Computed values

Task: estimate the r2SCAN result for an O atom (bonded to 3 In; 3.19 Å from the defect) at an O vacancy holding one H (charge +1; as H on metal; the missing O was bonded to 2 In and 1 Ga; nearest metals Ga at 1.8 Å, In at 2.3 Å, In at 2.7 Å, Zn at 3.2 Å and In at 3.5 Å) in low-density amorphous InGaZnO$_{4}$ (4.75 g/cm³) (remark: not checked against measurements; a learned potential made the glass; without the cell's charged background, about 0.2 eV higher per unit of positive charge; with the core hole its sign may differ).
Answer: initial-state O 1s binding-energy shift (relative to its element's mean in the defect-free film) -0.12 eV and initial-state O 1s binding-energy shift (relative to the same atom without the defect) 0.18 eV